compound & symmetry & system & method & work function [eV] \\
\hline
Sn2In3Ag2(110) & #12 & 8.4-Å-thick slab & PBEsol & 4.11 \\
Ir2O2F3(001) & #15 & 10.8-Å-thick slab & PBEsol & 6.26 \\
Sn4Ir3(10-11) & #166 & 7.1-Å-thick slab & r2SCAN & 4.41 \\
SrMgAu2Ge2 & P-3m1 & (11-20) surface, 4.4 Å film & HSE06 & 3.99 \\